Simulation summary

Formula, Space group, Case, Functional, Remark, Result
tetragonal Ni5InTe (nickel indium telluride), P4/mmm, -, HSE12s, -, average DOS within approximately ±0.4 eV of the Fermi level 0.351 states/eV per atom
tetragonal BaMg2Ge2 (barium magnesium germanide), I4/mmm, "lithium substitutional on magnesium, substitution level 1/10", optB88-vdW, -, average DOS within approximately ±0.4 eV of the Fermi level 0.308 states/eV per atom
hexagonal La2IrGe3 (lanthanum iridium germanide), P6/mmm, "ruthenium substitutional on iridium, substitution level 1/4", HSE06, -, average DOS within approximately ±0.4 eV of the Fermi level 0.362 states/eV per atom
tetragonal Ca-Ti-Nb-Ir compound CaTiNbIr2, I-4m2, "neutral niobium monovacancy, 25-atom supercell", HSE06, -, average DOS within approximately ±0.4 eV of the Fermi level 0.556 states/eV per atom
hexagonal Hf-Pd-Zn compound Hf3Pd3Zn2, P6_3/mcm, "indium substitutional on palladium, substitution level 1/12", r2SCAN, -, average DOS within approximately ±0.4 eV of the Fermi level 0.539 states/eV per atom
hexagonal Sc6RuSe2 (scandium ruthenium selenide), P-62m, -, r2SCAN, -, average DOS within approximately ±0.4 eV of the Fermi level 0.899 states/eV per atom
Sn3Ge7Si6, Cm, -, HSE06, -, average DOS within approximately ±0.4 eV of the Fermi level 0.022 states/eV per atom
rhombohedral Sc-Pt-Ag-Cu compound Sc4Pt2AgCu, R-3m, "neutral copper antisite on the silver site, 32-atom supercell", r²SCAN+SOC, -, average DOS within approximately ±0.4 eV of the Fermi level 0.603 states/eV per atom
tetragonal Mg-Ag-Ga compound Mg4Ag3Ga, P4/mmm, "tin substitutional on magnesium (8-fold site), substitution level 1/16", HSE06, doubtful, average DOS within approximately ±0.4 eV of the Fermi level 0.286 states/eV per atom
tetragonal ScFe4As2 (scandium iron arsenide), P4_2/mnm, -, r2SCAN, -, average DOS within approximately ±0.4 eV of the Fermi level 0.700 states/eV per atom; spin polarisation near the Fermi level -31.24 %; max. atomic spin moment ms 2.288 Bohr magnetons
tetragonal Nb-Al-W compound NbAl2W12, I4/m, -, PBEsol, -, average DOS within approximately ±0.4 eV of the Fermi level 0.543 states/eV per atom; polycrystalline shear modulus in the Voigt-Reuss-Hill approximation 119.1 GPa; VRH-averaged elastic modulus E 312.0 GPa; elastic tensor component C11 424.8 GPa; elastic tensor component C12 191.2 GPa; elastic tensor component C13 198.8 GPa
HfTa3N6, P21/m, "S substituting for N (site 6 of 6), 1 in 24", rev-vdW-DF2, -, average DOS within approximately ±0.4 eV of the Fermi level 0.230 states/eV per atom
rhombohedral Ti3Cr2C2N3, R-3m, -, OFR2, -, average DOS within approximately ±0.4 eV of the Fermi level 0.391 states/eV per atom; spin polarisation near the Fermi level 23.91 %; max. atomic spin moment ms 2.383 Bohr magnetons
trigonal Ta3Si5C8, P3m1, -, LDA, -, average DOS within approximately ±0.4 eV of the Fermi level 0.301 states/eV per atom
La2Pd4InAl3, C222, -, OFR2, -, average DOS within approximately ±0.4 eV of the Fermi level 0.672 states/eV per atom
monoclinic HfZr2S2Te3Se, Cm, -, TM, -, average DOS within approximately ±0.4 eV of the Fermi level 0.224 states/eV per atom